Simulation summary

fluorinated (1̄11) surface of monoclinic ZrO₂ with 18.0 F atoms per nm², ligand transfer F* + BBr3 → Br* + BFBr2, which hands Br to a top Zr atom (originally bonded to 5 F and 3 O), 1.33 nm² cell / HSE06-D3(BJ)//r2SCAN+rVV10 (remark: not checked against measurements; the starting site has a lower form; the surface is metastable, as it has a lower form) / adsorption energy before reaction (negative if bound) -0.63 eV / ΔE (separated reactants → separated products) -0.36 eV / reaction energy from the separated reactants to the adsorbed products, before desorption -0.25 eV
third transition state in the aqueous cleavage of the Si-Ge bond of SiH-Ge at a corner of a ten-atom cage cut from silicon and capped with H, as on a (111) face, with Si elsewhere (a cluster model of SiGe) by HF2⁻, 3 further explicit waters, etchant at 1 mol/L, associative path; at this point: H transfer / ωB97M-V/SMD//B3LYP-D4 / Si–Ge(leaving group) Wiberg bond index 0.05 / IAO-derived charge of the silicon center 0.71 e / IAO charge q(Ge) of the leaving atom -0.12 e